Computed values

## RbMgRhCl6 (P312), (11-20) surface, 6.2 Å film
TM results
remark: doubtful: it includes the strain energy of another functional's geometry
surface energy: 0.37 J/m2

## PdTa5 (P4/mmm), (110) surface, thickness t = 7.0 Å
r2SCAN results
density of states within about 0.2 eV of the Fermi level: 1.189 states/eV per atom

## PbMgBr4 (P2/m), nanosheet, thickness 1 layer
r²SCAN+rVV10 results
energy of formation: -1.49 eV/atom

## NiMoTi2 (P4/mmm)
SevenNet-l3i5 (machine-learned potential) results
lowest optical phonon at the zone centre (negative if imaginary): 126.0 cm⁻¹

## NpSbSe (P4/nmm), neutral antimony self-interstitial, 24-atom host supercell
HSE06 results
density of states within about 0.4 eV of the Fermi level: 0.218 states/eV per atom
spin polarisation near the Fermi level: 11.64 %
net spin moment of the cell: 31.06 μB
largest spin moment on one atom: 3.686 μB

## CuNi3Co2 (P-3m1), (0001) surface, thickness t = 12.1 Å
PBEsol results
work function: 5.09 eV

## AgPd2Ti2, (100) thin film, ≈15-Å-thick layer, indices in the ordered crystal's lattice basis
r2SCAN results
remark: doubtful: the cells may be in different spin or electronic states, so their differences needn't come from the stated change
density of states within about 0.2 eV of the Fermi level: 1.032 states/eV per atom

## ZnPt5 (P4/mmm), (101) surface, thickness t = 10.7 Å
optB88-vdW results
remark: doubtful: it includes the strain energy of another functional's geometry
surface energy: 1.87 J/m2

## Ni5In (Cmmm), (100) surface, 3.6 Å film
PBEsol results
mean distance to the nearest neighbour: 2.406 Å
distance between the film's outermost nuclei: 3.018 Å
shortest distance between two atoms: 2.327 Å

## Sn2Zn (I4/mcm), substitutional gallium on the zinc site, substitution level 1/8
PET-OMAD-S (machine-learned potential) results
remark: doubtful: it relaxed to a cell whose proportions differ from the given one's by over 8%
substitution energy: 0.02 eV

## Na2K2SeTe (P4mm)
mBEEF results
volume: 31.8 Å³/atom

## NiCo2W (P4/mmm), substitutional iron on the nickel site, substitution level 1/8
PBEsol results
remark: doubtful: the average over energy may be far from the value at the Fermi level itself, and can even change the other way
density of states within about 0.4 eV of the Fermi level: 0.770 states/eV per atom

## SnGa2Au2Sr (P-3m1), (11-20) surface, thickness t = 6.8 Å
r²SCAN+SOC results
work function: 3.73 eV

## SnMn2MgO6 (R3), substitutional hydrogen on the oxygen site (site 1 of 2), substitution level 1/24
LDA results
net spin moment of the cell: 33 μB
largest spin moment on one atom: 4.665 μB

## CuAgAsO4 (I-4), neutral lithium in an interstitial position, 28-atom host supercell
WC results
net spin moment of the cell: 2.926 μB
largest spin moment on one atom: 0.441 μB

## Mg2TiCuZn2CdSi2 (Amm2)
PET-MAD-S 1.6 (machine-learned potential) results
bulk modulus: 88 GPa

## PbCa2O4 (Fmmm)
HSE06 results
density: 5.541 g/cm³
mean distance to the nearest neighbour: 2.112 Å
mean distance from Pb to its 6 nearest neighbours: 2.099 Å

## TlAu3O6 (C2/m), sheet, 2 layers
r²SCAN+rVV10 results
ionization energy: 6.88 eV

## CsRbNbI6 (F-43m)
WC results
energy of formation: -1.27 eV/atom

## InRh2Fe (Fm-3m), (110) surface, thickness t = 6.5 Å
r2SCAN results
density of states within about 0.2 eV of the Fermi level: 0.567 states/eV per atom
spin polarisation near the Fermi level: -50.36 %
largest spin moment on one atom: 3.521 μB

## UOS (P4/nmm), (100) surface, 7.5 Å film
r2SCAN results
remark: doubtful
density of states within about 0.2 eV of the Fermi level: 0.588 states/eV per atom
spin polarisation near the Fermi level: 99.88 %

## NbTi2Si6 (C222), neutral niobium-on-silicon antisite (10-fold site), 36-atom host supercell
r²SCAN+SOC results
density of states within about 0.4 eV of the Fermi level: 0.355 states/eV per atom

## Ga9Hf2Sc (P4/mmm), neutral gallium-on-scandium antisite, 48-atom host supercell
r²SCAN+D3(BJ)-ATM results
density of states within about 0.4 eV of the Fermi level: 0.342 states/eV per atom

## InFeHf2 (P4/mmm), (110) surface, thickness t = 6.4 Å
mBEEF results
remark: doubtful: it includes the strain energy of another functional's geometry
surface energy: 1.57 J/m2

## YNiAl3 (Pnma)
r2SCAN results
volume: 17.4 Å³/atom

## Al2Mg2Se5 (P-3m1)
evGW0@PBEsol results
calculated smallest direct gap: 2.745 eV

## Pd2AsTe (P-6m2), (11-20) surface, thickness t = 4.0 Å
WC results
remark: doubtful: it includes the strain energy of another functional's geometry
surface energy: 0.62 J/m2

## Ni2TiSi3 (I4/mmm)
r2SCAN results
density of states within about 0.4 eV of the Fermi level: 0.428 states/eV per atom

## Y3Sc4N7 (Immm), neutral Y vacancy (site 2 of 2), 28-atom cell
PBEsol results
net spin moment of the cell: 0.959 μB
largest spin moment on one atom: 0.214 μB

## IrPtNi2Al4 (I4mm), (100) surface, 4.1 Å film
r2SCAN results
density of states within about 0.2 eV of the Fermi level: 0.609 states/eV per atom

## TiNaCs2Br6, (110) thin film, ≈8 Å thick, Br → I substitution at the outermost Br sites
HSE06 results
electron affinity: 3.55 eV

## Cd2MgSSe2 (Cmc21), (100) surface, thickness t = 18.9 Å
PBEsol results
surface energy: 0.34 J/m2